electron-impact ion-pair formation from gas-phase ZrH2Cl giving ZrH2⁺ and Cl⁻ by CCSD(T)//ωB97X-D3(BJ) (remark: not checked against measurements; a structure keeps a stray imaginary mode) → thermochemical threshold Eth(0 K) 8.84 eV
gas-phase dissociative attachment (e + Co(SiH3)(CO)3 → CO + Co(SiH3)(CO)2⁻) by ωB97M-V//ωB97X-D3(BJ) (remark: not checked against measurements; the double hybrid and the other functionals disagree) → thermochemical threshold Eth(0 K) -0.61 eV
the gas-phase dissociative ionization e⁻ + Ru(CO)4(NMe3) → Ru(CO)3(NMe3) + CO⁺ + 2 e⁻ by r2SCAN-D4//ωB97X-D3(BJ) (remark: not checked against measurements) → thermochemical threshold Eth(0 K) 15.18 eV
gas-phase ion-pair formation e⁻ + RuCp(dmpd) → Ru(dmpd)⁺ + Cp⁻ + e⁻, dmpd: 2,4-dimethylpentadienyl by r2SCAN-D4//ωB97X-D3(BJ) (remark: not checked against measurements) → thermochemical threshold Eth(0 K) 9.06 eV
gas-phase ion-pair formation e⁻ + Ru(CO)3(NMe3) → Ru(CO)2(NMe3)⁻ + CO⁺ + e⁻ by B2GP-PLYP-D3(BJ)//ωB97X-D3(BJ) (remark: not checked against measurements) → thermochemical threshold Eth(0 K) 15.02 eV
the gas-phase dissociative electron attachment e⁻ + ZrF2(NMe2)2 → ZrF2(NMe2)⁻ + NMe2 by PBE0-D3(BJ)//ωB97X-D3(BJ) (remark: not checked against measurements) → thermochemical threshold Eth(0 K) 3.14 eV
gas-phase dissociative electron attachment e⁻ + NEtMe2 → NEtMe⁻ + CH3, parent molecule: ethyldimethylamine by r2SCAN-D4//ωB97X-D3(BJ) (remark: not checked against measurements) → thermochemical threshold Eth(0 K) 2.34 eV
electron-impact dissociative attachment of IrOF3 gas forming IrOF2 and F⁻ by ωB97M-V//ωB97X-D3(BJ) (remark: not checked against measurements) → thermochemical threshold Eth(0 K) -0.50 eV
gas-phase dissociative electron attachment e⁻ + CF3CH=CF2 → CF2=CH + CF3⁻, parent molecule: 1,1,3,3,3-pentafluoropropene by CCSD(T)//ωB97X-D3(BJ) (remark: not checked against measurements) → thermochemical threshold Eth(0 K) 3.01 eV
gas-phase dissociative ionization e⁻ + SnMeEt → SnEt + CH3⁺ + 2 e⁻ by ωB97M-V//ωB97X-D3(BJ) (remark: not checked against measurements) → thermochemical threshold Eth(0 K) 12.12 eV
the gas-phase dissociative ionization e⁻ + AcOEt → OAc + C2H5⁺ + 2 e⁻, parent molecule: ethyl acetate by B2GP-PLYP-D3(BJ)//ωB97X-D3(BJ) (remark: this method's mean absolute error is over its lab check's limit) → thermochemical threshold Eth(0 K) 11.76 eV
gas-phase dissociative ionization e⁻ + Zn(NHtBu) → Zn⁺ + NHtBu + 2 e⁻ by B2GP-PLYP-D3(BJ)//ωB97X-D3(BJ) (remark: not checked against measurements) → thermochemical threshold Eth(0 K) 10.11 eV